First-principles data

| Formula | Case | Functional | Result |
|---|---|---|---|
| gaseous PHBr | name: bromohydridophosphorus | ωB97X-D3(BJ) | P–H interatomic distance 1.420 Å; P–Br interatomic distance 2.194 Å; bond angle ∠(Br–P–H) 95 degrees |
| gaseous PH2(SiMe3) | name: (trimethylsilyl)phosphine | ωB97X-D3(BJ) | P–H distance (center to ligand) 1.420 Å; P–Si interatomic distance 2.253 Å; angle H-P-H 94 degrees; bond angle ∠(H–P–Si) 95 degrees |
| gaseous PH2Cl | name: chlorophosphine | ωB97X-D3(BJ) | P–H distance (center to ligand) 1.416 Å; P–Cl interatomic distance 2.060 Å; bond angle ∠(Cl–P–H) 97 degrees; angle H-P-H 93 degrees |
| gaseous PHF | name: fluorohydridophosphorus | ωB97X-D3(BJ) | P–H interatomic distance 1.427 Å; P–F interatomic distance 1.605 Å; bond angle ∠(F–P–H) 96 degrees |
| gaseous PH2Ph | name: phenylphosphine | ωB97X-D3(BJ) | P–H distance (center to ligand) 1.420 Å; P–C distance (center to ligand) 1.835 Å; bond angle ∠(C–P–H) 98 degrees; angle H-P-H 93 degrees |
| gaseous PH2(SH)⁺ | doublet, cation of: (sulfanyl)phosphine | ωB97X-D3(BJ) | P–H distance (center to ligand) 1.407 Å; P–S interatomic distance 2.018 Å; angle H-P-H 108 degrees; narrowest H–P–S angle 105 degrees; largest ∠H–P–S 110 degrees |
| gaseous PHBr2⁻ | doublet, anion of: dibromophosphine | ωB97X-D3(BJ) | P–H interatomic distance 1.408 Å; P–Br distance (center to ligand) 2.518 Å; angle Br-P-Br 166 degrees; bond angle ∠(Br–P–H) 85 degrees |
| gaseous PH(NHMe)2 | name: bis(methylamino)phosphine | ωB97X-D3(BJ) | P–H distance (center to ligand) 1.420 Å; P–N distance (center to ligand) 1.692 Å; bond angle ∠(H–P–N) 95 degrees; angle N-P-N 112 degrees |
| gaseous PH(NH2)⁺ | singlet, cation of: amidohydridophosphorus | ωB97X-D3(BJ) | P–H distance (center to ligand) 1.420 Å; P–N interatomic distance 1.597 Å; bond angle ∠(H–P–N) 96 degrees |